rev-vdW-DF2 on r2SCAN+rVV10 geometries run on single Mo adatom on free-standing pristine monolayer 1H-WSe2 under 4% biaxial tensile strain (remark: the same calculation in r2SCAN+rVV10 missed its lab check; may not be converged) finished: transition-state energy for penetration relative to the free atom = -1.17 eV
r2SCAN+rVV10 run on one Mn atom on free-standing monolayer 1T-ZrS2 with one S vacancy in the upper face (remark: this method missed its lab check) finished: transition-state energy for penetration relative to the free atom = -0.80 eV, transition-state energy of through-layer migration, bulk manganese as reference = 2.65 eV, saddle-point energy for permeation through the sheet, relative to an adatom on the pristine sheet = 2.00 eV
r2SCAN+rVV10 run on single Ta atom on free-standing 1H-MoS2 monolayer with a double O_S substitution at one S column (remark: this method missed its lab check) finished: transition-state energy for penetration relative to the free atom = -2.54 eV, transition-state energy of through-layer migration, bulk tantalum as reference = 5.77 eV, saddle-point energy for permeation through the sheet, relative to an adatom on the pristine sheet = 0.58 eV
rev-vdW-DF2 on r2SCAN+rVV10 geometries run on one Mo atom on free-standing graphene with a trivacancy (remark: the same calculation in r2SCAN+rVV10 missed its lab check; may not be converged) finished: transition-state energy for penetration relative to the free atom = -7.80 eV, saddle-point energy for permeation through the sheet, relative to an adatom on the pristine sheet = -7.45 eV
rev-vdW-DF2 on r2SCAN+rVV10 geometries run on single Sr atom on S-deficient freestanding monolayer 1T-SnS2, with a closest pair of S atoms removed from the top and bottom surfaces (remark: the same calculation in r2SCAN+rVV10 missed its lab check; may not be converged) finished: transition-state energy for penetration relative to the free atom = -2.60 eV, saddle-point energy for permeation through the sheet, relative to an adatom on the pristine sheet = 1.13 eV
rev-vdW-DF2 on r2SCAN+rVV10 geometries run on one Hf atom on free-standing pristine monolayer 1H-MoSe2 (remark: the same calculation in r2SCAN+rVV10 missed its lab check; the top is a crossing of two electronic states; a lower path may be missing; the highest hop lies on one face, not in the crossing) finished: transition-state energy for penetration relative to the free atom = -1.84 eV
HSE06+rVV10 on r2SCAN+rVV10 geometries run on Li single atom on pristine 1T-phase ZrS2 monolayer, free-standing (remark: the same calculation in r2SCAN+rVV10 missed its lab check; may not be converged) finished: transition-state energy for penetration relative to the free atom = 0.68 eV
r2SCAN+rVV10 run on one Sb atom on unsupported monolayer 1H-MoS2 with a 21.8° tilt boundary of pentagon-heptagon pairs, Mo-Mo bonded (remark: this method missed its lab check; the saddle is unconfirmed) finished: transition-state energy for penetration relative to the free atom = 0.39 eV, transition-state energy of through-layer migration, bulk antimony as reference = 3.18 eV, saddle-point energy for permeation through the sheet, relative to an adatom on the pristine sheet = 0.67 eV
RPBE on r2SCAN+rVV10 geometries run on Al/1T-TiS2 monolayer with one upper-face S monovacancy (one Al atom, no substrate) (remark: the same calculation in r2SCAN+rVV10 missed its lab check) finished: transition-state energy for penetration relative to the free atom = -1.14 eV, saddle-point energy for permeation through the sheet, relative to an adatom on the pristine sheet = 1.77 eV
RPBE on r2SCAN+rVV10 geometries run on one Pd atom on free-standing pristine monolayer 1T-HfSe2 (remark: the same calculation in r2SCAN+rVV10 missed its lab check; may not be converged) finished: transition-state energy for penetration relative to the free atom = -0.62 eV
HSE06-D3(BJ) on r2SCAN+rVV10 geometries run on lone O atom on a single substrate-free layer of pristine 2D h-BN (remark: r2SCAN+rVV10 missed the one such barrier measured; bonds of the sheet break open; partly strain, at r2SCAN+rVV10's lattice constant) finished: transition-state energy for permeation relative to the free atom = 2.33 eV, energy relative to ½ O2 (at the transition state for passing through) = 5.01 eV
r2SCAN+rVV10 run on single Cr atom on free-standing 1H-MoS2 monolayer with a double O_S substitution at one S column (remark: this method missed its lab check; the path crosses beside the opening) finished: transition-state energy for penetration relative to the free atom = 1.42 eV, transition-state energy of through-layer migration, bulk chromium as reference = 5.17 eV, saddle-point energy for permeation through the sheet, relative to an adatom on the pristine sheet = 2.79 eV